First-principles data

transition-state theory with Eckart tunneling on ωB97M-V//ωB97X-D3(BJ) run on vapor-phase conversion of SiH2Cl2 and Zn(C2H5)2 into SiH2ClCH2CH3 and Zn(C2H5)Cl by exchange of ligands (remark: not checked against measurements) finished: log10 of the high-pressure-limit rate constant (cm³ molecule⁻¹ s⁻¹) at 100 °C = -26.7, log10 of the high-pressure-limit rate constant (cm³ molecule⁻¹ s⁻¹) at 200 °C = -24.3, log10 of the high-pressure-limit rate constant (cm³ molecule⁻¹ s⁻¹) at 300 °C = -22.7, log10 of the high-pressure-limit rate constant (cm³ molecule⁻¹ s⁻¹) at 400 °C = -21.5